Calculated properties

diffusion Monte Carlo on cohesion (with LDA's fixed nodes, against r2SCAN) predicts that β-C3N4 has a diffusion Monte Carlo correction to the cohesive energy of 0.01 eV per atom.